amorphous In2O3, O atom (bonded to 3 In; 3.69 Å from the defect) at interstitial H (charge +1; as a hydroxyl; nearest metals In at 2.6 Å, In at 2.7 Å, In at 3.1 Å, In at 3.3 Å and In at 3.4 Å) by r2SCAN (remark: such values missed their lab check; a learned potential made the glass; includes a lasting rearrangement of the glass) -> NQCC C_Q for ¹⁷O 5.08 MHz, asymmetry parameter η of the electric field gradient tensor 0.68
amorphous In-Ga-Zn-O (In:Ga:Zn = 2:3:1), O atom (bonded to 2 Ga and 1 Zn; 3.69 Å from the defect) at an O vacancy holding one H (charge -1; as H on metal; the missing O was bonded to 1 In, 2 Ga and 1 Zn; nearest metals Ga at 1.6 Å, Ga at 1.8 Å, Zn at 2.5 Å, In at 2.8 Å and Ga at 3.3 Å) by r2SCAN (remark: such values missed their lab check; a learned potential made the glass; metals trap two of the electrons, and in HSE06 such forms are almost never as stable as charge +1; the sign means little, as η is near 1) -> NQCC C_Q for ¹⁷O -5.12 MHz, asymmetry parameter η of the electric field gradient tensor 0.94
a-In-Zn-O (cation ratio In:Zn = 1:1), O atom (bonded to 1 In and 3 Zn; 3.14 Å from the defect) at an O vacancy with one H 2.3 Å away (charge -1; as H on metal; the missing O was bonded to 1 In and 3 Zn; the metals nearest to the vacant site are In at 1.9 Å, Zn at 2.0 Å, Zn at 2.2 Å, Zn at 2.2 Å and In at 3.0 Å) by LAK on r2SCAN geometries (remark: such values missed their lab check; a learned potential made the glass; it may ionize in a larger cell; metals trap two of the electrons, and in HSE06 such forms are almost never as stable as charge +1) -> NQCC C_Q for ¹⁷O -1.80 MHz
amorphous In-Ga-Zn oxide (In:Ga:Zn = 5:1:6), O atom (bonded to 2 In and 2 Zn; 4.00 Å from the defect) at interstitial H (charge -1; as a hydroxyl; nearest metals Zn at 2.4 Å, Zn at 2.4 Å, In at 2.6 Å, In at 2.7 Å and Ga at 3.1 Å) by r2SCAN (remark: such values missed their lab check; a learned potential made the glass; it may ionize in a larger cell; metals trap two of the electrons, and in HSE06 such forms are almost never as stable as charge +1) -> NQCC C_Q for ¹⁷O -2.82 MHz, asymmetry parameter η of the electric field gradient tensor 0.42
amorphous In-Zn oxide (In:Zn = 1:3), O atom (bonded to 1 In and 2 Zn; 3.90 Å from the defect) at interstitial H (charge -1; as a hydroxyl; nearest metals Zn at 2.4 Å, Zn at 2.4 Å, Zn at 2.7 Å, Zn at 2.8 Å and Zn at 2.9 Å) by r2SCAN (remark: such values missed their lab check; a learned potential made the glass; it may ionize in a larger cell; metals trap two of the electrons, and in HSE06 such forms are almost never as stable as charge +1; includes a lasting rearrangement of the glass) -> NQCC C_Q for ¹⁷O 4.50 MHz, asymmetry parameter η of the electric field gradient tensor 0.23
a-In-Ga-O (cation ratio In:Ga = 1:2), O atom (bonded to 1 In and 2 Ga; to 2 Ga without the defect; 3.00 Å from the defect) at an O vacancy holding two H (charge +2; as one H on metal and a hydroxyl; the missing O was bonded to 2 In and 1 Ga; nearest metals Ga at 1.9 Å, In at 2.7 Å, Ga at 3.0 Å, Ga at 3.2 Å and In at 3.4 Å) by LAK on r2SCAN geometries (remark: such values missed their lab check; a learned potential made the glass) -> NQCC C_Q for ¹⁷O 4.11 MHz
a-In-Zn-O (cation ratio In:Zn = 1:2), O atom (bonded to 3 In and 1 Zn; 3.05 Å from the defect) at an O vacancy holding two H (charge 0; as two H on metals; the missing O was bonded to 2 In and 2 Zn; nearest metals In at 2.1 Å, Zn at 2.2 Å, Zn at 2.4 Å, In at 2.8 Å and Zn at 3.0 Å) by HSE06 on r2SCAN geometries (remark: such values missed their lab check; a learned potential made the glass; includes a lasting rearrangement of the glass) -> NQCC C_Q for ¹⁷O -2.87 MHz
amorphous In-Ga oxide (In:Ga = 2:1), O atom (bonded to 4 In; 3.51 Å from the defect) at an O vacancy holding one H (charge -1; as H on metal; the missing O was bonded to 2 In and 2 Ga; nearest metals In at 1.9 Å, Ga at 2.1 Å, In at 2.2 Å, Ga at 2.3 Å and Ga at 3.4 Å) by LAK on r2SCAN geometries (remark: such values missed their lab check; a learned potential made the glass; it may ionize in a larger cell; metals trap two of the electrons, and in HSE06 such forms are almost never as stable as charge +1; includes a lasting rearrangement of the glass) -> NQCC C_Q for ¹⁷O 3.88 MHz
a-In-Zn-O (cation ratio In:Zn = 2:1), O atom (bonded to 4 In; 2.80 Å from the defect) at an O vacancy (charge 0; the missing O was bonded to 3 In; nearest metals In at 1.7 Å, In at 2.1 Å, In at 3.4 Å, In at 3.6 Å and In at 3.8 Å) by r2SCAN (remark: such values missed their lab check; a learned potential made the glass; it may ionize in a larger cell) -> NQCC C_Q for ¹⁷O 1.12 MHz, asymmetry parameter η of the electric field gradient tensor 0.85
amorphous In-Ga-Zn oxide (In:Ga:Zn = 3:2:1), O atom (bonded to 2 In and 1 Ga; to 2 In and 2 Ga without the defect; 2.15 Å from the defect) at an O vacancy (charge +2; the missing O was bonded to 1 In and 2 Ga; nearest metals In at 2.2 Å, Ga at 2.4 Å, Ga at 3.2 Å, In at 3.7 Å and Ga at 3.8 Å) by LAK on r2SCAN geometries (remark: such values missed their lab check; a learned potential made the glass) -> NQCC C_Q for ¹⁷O 3.38 MHz
a-Ga-Zn-O (cation ratio Ga:Zn = 1:5), O atom (bonded to 4 Zn; 2.88 Å from the defect) at an O vacancy with one H 2.4 Å away (charge -1; as H on metal; the missing O was bonded to 4 Zn; the metals nearest to the vacant site are Zn at 1.6 Å, Zn at 1.6 Å, Zn at 1.8 Å, Zn at 2.3 Å and Zn at 3.2 Å) by HSE06 on r2SCAN geometries (remark: such values missed their lab check; a learned potential made the glass; the structure isn't a minimum in HSE06; it may ionize in a larger cell; metals trap two of the electrons, and in HSE06 such forms are almost never as stable as charge +1) -> NQCC C_Q for ¹⁷O -2.11 MHz
a-Ga-Zn-O (cation ratio Ga:Zn = 2:1), O atom (bonded to 2 Ga; to 2 Ga and 1 Zn without the defect; 1.68 Å from the defect) at interstitial H (charge +1; as a hydroxyl; nearest metals Ga at 2.3 Å, Ga at 2.4 Å, Ga at 2.6 Å, Ga at 3.3 Å and Ga at 3.3 Å) by r2SCAN (remark: such values missed their lab check; a learned potential made the glass) -> NQCC C_Q for ¹⁷O -4.94 MHz, asymmetry parameter η of the electric field gradient tensor 0.84
amorphous In-Ga oxide (In:Ga = 3:1), O atom (bonded to 1 In and 2 Ga; to 2 In and 1 Ga without the defect; 2.46 Å from the defect) at an O vacancy with one H 3.7 Å away (charge -1; as H on metal; the missing O was bonded to 2 In and 1 Ga; the metals nearest to the vacant site are In at 2.0 Å, In at 2.0 Å, In at 3.4 Å, In at 3.4 Å and In at 3.5 Å) by r2SCAN (remark: such values missed their lab check; a learned potential made the glass; metals trap two of the electrons, and in HSE06 such forms are almost never as stable as charge +1) -> NQCC C_Q for ¹⁷O 5.55 MHz, asymmetry parameter η of the electric field gradient tensor 0.29
amorphous In-Ga-Zn oxide (In:Ga:Zn = 1:1:4), O atom (bonded to 4 Zn; 2.79 Å from the defect) at an O vacancy with one H 2.1 Å away (charge -1; as H on metal; the missing O was bonded to 1 Ga and 2 Zn; the metals nearest to the vacant site are Ga at 1.5 Å, Zn at 1.6 Å, Zn at 1.9 Å, Ga at 3.3 Å and Zn at 3.4 Å) by LAK on r2SCAN geometries (remark: such values missed their lab check; a learned potential made the glass; it may ionize in a larger cell; metals trap two of the electrons, and in HSE06 such forms are almost never as stable as charge +1) -> NQCC C_Q for ¹⁷O 2.34 MHz
amorphous In-Ga-Zn-O (In:Ga:Zn = 1:4:1), O atom (bonded to 2 Ga and 1 Zn at 1.82 to 1.96 Å), defect-free, quenched sample 7 by LAK on r2SCAN geometries (remark: such values missed their lab check; a learned potential made the glass) -> NQCC C_Q for ¹⁷O -4.53 MHz
amorphous In-Ga-Zn-O (In:Ga:Zn = 1:3:6), O atom (bonded to 4 Zn; 3.11 Å from the defect) at interstitial H (charge -1; as H on metal; nearest metals Zn at 1.7 Å, Zn at 1.7 Å, Ga at 2.9 Å, Zn at 3.1 Å and Ga at 3.4 Å) by r2SCAN (remark: such values missed their lab check; a learned potential made the glass; usually not the lowest form at this charge) -> NQCC C_Q for ¹⁷O 2.32 MHz, asymmetry parameter η of the electric field gradient tensor 0.35
amorphous In-Ga-Zn-O (In:Ga:Zn = 3:1:1), O atom (bonded to 4 In; 2.75 Å from the defect) at an O vacancy with one H 3.9 Å away (charge +1; as H on metal; the missing O was bonded to 1 In and 3 Zn; the metals nearest to the vacant site are Zn at 2.0 Å, Zn at 2.1 Å, Zn at 2.4 Å, In at 2.5 Å and In at 3.0 Å) by r2SCAN (remark: such values missed their lab check; a learned potential made the glass; the sign means little, as η is near 1) -> NQCC C_Q for ¹⁷O 1.41 MHz, asymmetry parameter η of the electric field gradient tensor 0.93
amorphous In-Ga-Zn-O (In:Ga:Zn = 2:1:3), O atom (bonded to 1 Ga and 2 Zn; 1.62 Å from the defect) at interstitial H (charge +1; as a hydroxyl; nearest metals Ga at 2.2 Å, Zn at 2.4 Å, Zn at 2.6 Å, Ga at 2.9 Å and In at 2.9 Å) by r2SCAN (remark: such values missed their lab check; a learned potential made the glass; the sign means little, as η is near 1) -> NQCC C_Q for ¹⁷O -3.22 MHz, asymmetry parameter η of the electric field gradient tensor 0.99
low-density non-crystalline InGaZnO₄ (mass density 5.53 g/cm³), O atom (bonded to 2 Ga and 1 Zn; 3.46 Å from the defect) at an O vacancy (charge +2; the missing O was bonded to 1 In, 1 Ga and 2 Zn; nearest metals Zn at 1.5 Å, Ga at 2.3 Å, In at 2.4 Å, Ga at 3.2 Å and Zn at 3.3 Å) by LAK on r2SCAN geometries (remark: such values missed their lab check; a learned potential made the glass) -> NQCC C_Q for ¹⁷O 4.64 MHz
amorphous In-Ga-Zn oxide (In:Ga:Zn = 5:1:3), O atom (bonded to 1 Ga and 2 Zn; 1.67 Å from the defect) at interstitial H (charge -1; as a hydroxyl; nearest metals Zn at 2.3 Å, Zn at 2.4 Å, In at 2.5 Å, Zn at 2.7 Å and Ga at 2.8 Å) by LAK on r2SCAN geometries (remark: such values missed their lab check; a learned potential made the glass; the structure isn't a minimum in HSE06; it may ionize in a larger cell; metals trap two of the electrons, and in HSE06 such forms are almost never as stable as charge +1; includes a lasting rearrangement of the glass) -> NQCC C_Q for ¹⁷O 3.42 MHz
Ga₂O₃ in the amorphous phase, O atom (bonded to 3 Ga; 2.91 Å from the defect) at an O vacancy holding one H (charge -1; as H on metal; the missing O was bonded to 3 Ga; nearest metals Ga at 1.9 Å, Ga at 1.9 Å, Ga at 2.0 Å, Ga at 2.6 Å and Ga at 3.2 Å) by HSE06 on r2SCAN geometries (remark: such values missed their lab check; a learned potential made the glass; metals trap two of the electrons) -> NQCC C_Q for ¹⁷O 6.95 MHz
a-In-Zn-O (cation ratio In:Zn = 5:1), O atom (of a hydroxyl; neighbours In at 2.17 Å (which has 6 O), In at 2.25 Å (6 O), In at 2.25 Å (5 O); H at 0.987 Å; 0.99 Å from the defect) at interstitial H (charge +1; as a hydroxyl; nearest metals In at 2.6 Å, In at 2.7 Å, In at 2.7 Å, In at 2.8 Å and In at 2.8 Å) by r2SCAN (remark: such values missed their lab check; a learned potential made the glass) -> NQCC C_Q for ¹⁷O -5.08 MHz, asymmetry parameter η of the electric field gradient tensor 0.28
a-In-Ga-O (cation ratio In:Ga = 1:5), O atom (bonded to 1 In and 2 Ga at 1.79 to 2.12 Å), defect-free, quenched sample 4 by LAK on r2SCAN geometries (remark: such values missed their lab check; a learned potential made the glass) -> NQCC C_Q for ¹⁷O 4.98 MHz
amorphous In-Ga-Zn-O (In:Ga:Zn = 10:1:1), O atom (bonded to 4 In; 3.41 Å from the defect) (the higher in coupling of 2 such) at an O vacancy (charge +2; the missing O was bonded to 2 In and 1 Zn; nearest metals Zn at 2.2 Å, In at 2.3 Å, In at 2.9 Å, Ga at 3.0 Å and In at 3.6 Å) by LAK on r2SCAN geometries (remark: such values missed their lab check; a learned potential made the glass) -> NQCC C_Q for ¹⁷O 2.72 MHz